Calculated properties

compound & symmetry & functional & formation energy [eV/atom] \\
\hline
monoclinic ordered ScSbSe$_{1.5}$Te$_{1.5}$ & Cm & rev-vdW-DF2 & -0.77 \\
tetragonal KSbO$_{2}$S & P4mm & DFT (PBE) & -1.03 \\